First-principles data

crystal & space group & case & functional & remark & result \\
\hline
wurtzite AlN & P63mc & O on N's site next to Si on Al's site & hybrid DFT (HSE06) & shallow levels aren't counted & highest stable charge state 2 e; q_min (most negative stable charge) -1 e \\
Ba3Al(BO3)3 & R-3 & interstitial H & hybrid DFT (HSE06) & - & transition level ε(+/-) measured from the VBM 3.49 eV; transition level ε(+/-) measured down from the CBM 2.85 eV \\